We ran r2SCAN+rVV10 on the (001) surface of LaSeCl (space group Pnma) (ending in Se over La, from the bulk band edges) and found that its ionization potential (IP) is 5.4 eV. When the (010) surface of CuC2N3 (space group Cmcm) (ending in N over 2 C, from the bulk band edges) is calculated with r2SCAN+rVV10, the ionization potential (IP) is 6.0 eV.